Within DFT-r2SCAN, Fe2Pd9Sn (No. 123) is found to have a resistivity × MFP, worst axis of 18.8 ×10⁻¹⁶ Ω m² and a spin polarization of the current of 62 %.
LaY2S3 (No. 164) was studied in DFT-r2SCAN, where its resistivity × MFP, worst axis equals 13.0 ×10⁻¹⁶ Ω m².
YTiSi3 (No. 194) was studied in DFT-r2SCAN, where its resistivity × MFP, worst axis equals 28.6 ×10⁻¹⁶ Ω m².
Within DFT-r2SCAN, HoTc2 (P63/mmc) is found to have a resistivity × MFP, worst axis of 12.8 ×10⁻¹⁶ Ω m².
La7RuPt4 (No. 8) was studied in DFT-r2SCAN, where its resistivity × MFP, worst axis equals 31.7 ×10⁻¹⁶ Ω m².
Within DFT-r2SCAN, Ca2CoCuN (No. 123) is found to have a resistivity × MFP, worst axis of 20.5 ×10⁻¹⁶ Ω m².
Within DFT-r2SCAN, HfNbZn (No. 38) is found to have a resistivity × MFP, worst axis of 21.5 ×10⁻¹⁶ Ω m².
MgNi5Al6 (No. 65) was studied in DFT-r2SCAN, where its resistivity × MFP, worst axis equals 13.9 ×10⁻¹⁶ Ω m².
Within DFT-r2SCAN, YMn6Sn6 (P6/mmm) is found to have a resistivity × MFP, worst axis of 25.2 ×10⁻¹⁶ Ω m² and a spin polarization of the current of 43 %.
ThHg3 (No. 194) was studied in DFT-r2SCAN, where its resistivity × MFP, worst axis equals 18.2 ×10⁻¹⁶ Ω m².
Within DFT-r2SCAN, Ta2Ni3Ge (No. 194) is found to have a resistivity × MFP, worst axis of 20.0 ×10⁻¹⁶ Ω m² and a spin polarization of the current of 19 %.
Within DFT-r2SCAN, VIr4Ga3 (No. 139) is found to have a resistivity × MFP, worst axis of 48.1 ×10⁻¹⁶ Ω m² and a spin polarization of the current of -18 %.
Within DFT-r2SCAN, La11Pd4Ag9 (Cmmm) is found to have a resistivity × MFP, worst axis of 33.7 ×10⁻¹⁶ Ω m².
Sc6CoGa2 (P-62m) was studied in DFT-r2SCAN, where its resistivity × MFP, worst axis equals 52.1 ×10⁻¹⁶ Ω m² and its spin polarization of the current equals 14 %.
Within DFT-r2SCAN, ScCrB4 (No. 55) is found to have a resistivity × MFP, worst axis of 261 ×10⁻¹⁶ Ω m².
Within DFT-r2SCAN, Ca2ZrNi9 (No. 166) is found to have a resistivity × MFP, worst axis of 17.6 ×10⁻¹⁶ Ω m² and a spin polarization of the current of 16 %.